## adsorbed Al(CH3)3 on Rh(100)
r2SCAN+rVV10//rev-vdW-DF2 results
remark: the same calculation in rev-vdW-DF2 missed its lab check
chemisorption or physisorption energy (negative if bound): -2.85 eV
formation energy w.r.t. Al(s) + CH4(g) + H2(g): -0.67 eV

## Cu(dmap)2 adsorbed on Al/Cu-terminated θ-CuAl2(101), dmap: 1-dimethylamino-2-propoxide
optB88-vdW//rev-vdW-DF2 results
remark: the same calculation in rev-vdW-DF2 missed its lab check; a bond is so stretched that an adsorbate may be little more than its pieces; some starts fell apart, so it may be short-lived
chemisorption or physisorption energy (negative if bound): -4.36 eV
formation energy w.r.t. Cu(s) + CH4(g) + H2O(g) + NH3(g) + H2(g): 5.93 eV

## SiH2I2 adsorbed on Si-terminated Mo3Si(110) precovered with 3.0 CO per nm², 1.35 nm² cell
optB88-vdW//rev-vdW-DF2 results
remark: the same calculation in rev-vdW-DF2 missed its lab check on clean surfaces; it may split as it lands
chemisorption or physisorption energy (negative if bound): -1.70 eV

## SiHCl3 adsorbed at Co/Si-terminated CoSi(100) with 0.6 nm⁻² of pre-adsorbed iPr-dad, 1.56 nm² cell, iPr-dad: 1,4-diisopropyl-1,4-diazabutadiene
rev-vdW-DF2 results
remark: this method missed its lab check on clean surfaces
chemisorption or physisorption energy (negative if bound): -1.82 eV

## N2O adsorbed on fluorinated rutile SnO2(110), with 4.7 terminal F and 4.7 bridging F per nm², coverage 0.78 per nm², intact
HSE06-D3//r2SCAN+rVV10 results
remark: not checked against measurements; depends on the slab's thickness
E_slab+ads − E_slab − E_ads,free: -0.26 eV

## Nb(CH3)3Cl2 adsorbed on Si-terminated NbSi2(10-12) precovered with 9.8 H per nm², 1.53 nm² cell
rev-vdW-DF2 results
remark: this method missed its lab check on clean surfaces; the layer rearranges into a higher form than its reference, and a lower one may exist
chemisorption or physisorption energy (negative if bound): -1.09 eV
change in adsorbate binding energy from the clean surface (positive = weakened, negative = strengthened): 0.63 eV

## NiCp(NO) adsorbed on Al/Ni-terminated NiAl(110) precovered with 6.4 CH3 per nm², 0.94 nm² cell
r2SCAN+rVV10//rev-vdW-DF2 results
remark: the same calculation in rev-vdW-DF2 missed its lab check on clean surfaces
chemisorption or physisorption energy (negative if bound): -1.94 eV
change in adsorbate binding energy from the clean surface (positive = weakened, negative = strengthened): 0.57 eV

## Mo(CH2CHCH2)4 adsorbed on the Mo(110) surface precovered with 9.1 × 10^14 O atoms/cm², 1.75 nm² cell
rev-vdW-DF2 results
remark: this method missed its lab check on clean surfaces
chemisorption or physisorption energy (negative if bound): -1.39 eV

## adsorbed HI on Pt(111)
rev-vdW-DF2 results
remark: this method missed its lab check; some starts fell apart, so it may be short-lived
chemisorption or physisorption energy (negative if bound): -0.72 eV

## SiMe3Cl adsorbed on Ge(111), with one Cl on each top Ge atom, coverage 0.80 per nm², intact
rev-vdW-DF2//r2SCAN+rVV10 results
remark: not checked against measurements
E_slab+ads − E_slab − E_ads,free: -0.29 eV

## SF6 adsorbed on low-cristobalite SiO2(101) with a surface F density of 4.9 nm⁻², coverage 0.61 per nm², intact
r2SCAN+rVV10 results
remark: not checked against measurements
E_slab+ads − E_slab − E_ads,free: -0.28 eV

## PH3 adsorbed on fluorinated wurtzite ZnO(0001), with 5.6 bridging F per nm², coverage 0.92 per nm², intact
HSE06-D3//r2SCAN+rVV10 results
remark: not checked against measurements; the slab has an unscreened polarization field; a bond of the surface opens
E_slab+ads − E_slab − E_ads,free: -0.94 eV

## cyclo[CH2CH2CH2CH2CH2] adsorbed on Al/Cu-terminated η2-CuAl(001) (axes b < c < a)
r2SCAN+rVV10//rev-vdW-DF2 results
remark: the same calculation in rev-vdW-DF2 missed its lab check
chemisorption or physisorption energy (negative if bound): -0.43 eV
E_f (vs. CH4(g), H2(g)): 3.50 eV

## MeOH adsorbed on graphite(0001), coverage 0.77 per nm², intact
r2SCAN+rVV10 results
E_slab+ads − E_slab − E_ads,free: -0.24 eV

## CF2 on As-dimer-terminated GaAs(100)-(2×2) with an H coverage of one per dimer, coverage 0.78 per nm², intact
HSE06-D3//r2SCAN+rVV10 results
remark: not checked against measurements; at best metastable, as a reacted form is lower in r2SCAN+rVV10; a bond of the surface opens
E_slab+ads − E_slab − E_ads,free: -1.26 eV

## HNMe2 adsorbed on fluorinated α-Al2O3(0001), with 5.1 terminal F and 5.1 bridging F per nm², coverage 0.73 per nm², intact
RPBE-D3//r2SCAN+rVV10 results
remark: not checked against measurements; a bond of the surface opens
E_slab+ads − E_slab − E_ads,free: -1.63 eV

## BH3 adsorbed on Ir(211) precovered with 14.6 F per nm², 1.09 nm² cell
RPBE//rev-vdW-DF2 results
remark: the same calculation in rev-vdW-DF2 missed its lab check on clean surfaces; the layer rearranges into a higher form than its reference, and a lower one may exist; the layer has a lower arrangement that the search missed
chemisorption or physisorption energy (negative if bound): -0.63 eV

## AlCl3 adsorbed on the Al/Ir-terminated (110) surface of IrAl precovered with Al at 3.9 nm⁻², 1.02 nm² cell
r2SCAN+rVV10//rev-vdW-DF2 results
remark: the same calculation in rev-vdW-DF2 missed its lab check on clean surfaces; it may split as it lands
chemisorption or physisorption energy (negative if bound): -2.33 eV
change in adsorbate binding energy from the clean surface (positive = weakened, negative = strengthened): -0.04 eV

## SiMe3Cl adsorbed on bare zinc-blende ZnS(110), coverage 0.82 per nm², intact
RPBE-D3//r2SCAN+rVV10 results
remark: the same calculation in r2SCAN+rVV10 missed its lab check
E_slab+ads − E_slab − E_ads,free: -0.57 eV

## CH3 adsorbed on Si-terminated MnP-type RhSi(011) (axes b < a < c) precovered with 4.4 PF3 per nm², 1.58 nm² cell
RPBE//rev-vdW-DF2 results
remark: the same calculation in rev-vdW-DF2 missed its lab check on clean surfaces
chemisorption or physisorption energy (negative if bound): -1.64 eV
change in adsorbate binding energy from the clean surface (positive = weakened, negative = strengthened): 0.61 eV

## SiMe4 adsorbed on bare In0.5Ga0.5As(110), coverage 0.69 per nm², intact
HSE06-D3//r2SCAN+rVV10 results
remark: the same calculation in r2SCAN+rVV10 missed its lab check; the alloy is an ordered stand-in
E_slab+ads − E_slab − E_ads,free: -0.66 eV

## RuF5 adsorbed on Ru/Si-terminated CsCl-type RuSi(110) precovered with 3.1 N(CH3)2 per nm², 0.97 nm² cell
r2SCAN+rVV10//rev-vdW-DF2 results
remark: the same calculation in rev-vdW-DF2 missed its lab check on clean surfaces; an adsorbed state may be short-lived
chemisorption or physisorption energy (negative if bound): -4.64 eV

## W(NtBu)2(NMe2)2 adsorbed on Si(100)-(2×1), with one F on each dimer atom, coverage 0.42 per nm², intact
rev-vdW-DF2//r2SCAN+rVV10 results
remark: not checked against measurements; at best metastable, as a reacted form is lower in r2SCAN+rVV10
E_slab+ads − E_slab − E_ads,free: -0.85 eV

## O2 on GaN(10-10) with full OH coverage of the top Ga atoms and full H coverage of the top N atoms (one per atom), coverage 1.01 per nm², intact
rev-vdW-DF2//r2SCAN+rVV10 results
remark: not checked against measurements
E_slab+ads − E_slab − E_ads,free: -0.12 eV